First-principles data

Ba3IrO6 (C2/m), (010) surface, 9.0 Å film; HSE06 (remark: not the ground state; doubtful: the cells may differ in a second way, such as a distortion that only some of them made, so their differences needn't come from the stated change); electron affinity 3.83 eV
GaNbO$_4$(001) slab (P2/c, #13), film thickness 7.4 Å; HSE06; electron affinity 3.52 eV
ordered W$_{0.4}$Mo$_{0.6}$S$_2$ (Cm, #8), two-dimensional crystal, 1 layer thick; N12; electron affinity 4.04 eV
MnTiF$_6$(001) slab (Fm$\bar{3}$m, #225), film thickness 15.8 Å; HISS; electron affinity 4.40 eV